Computed values

ordered Ga₀.₁₂₅Al₀.₈₇₅N [P3m1], -2.25% biaxial strain in the (0001) plane / HSE06@PBE / computed smallest direct gap 4.765 eV
HfSnPtSe6 [P3m1], -1% uniaxial strain along [1-100] / SevenNet-0+D3(BJ) (machine-learned potential) / energy relative to the unstrained cell 0.482 meV/atom / uniaxial stress, positive in tension -0.650 GPa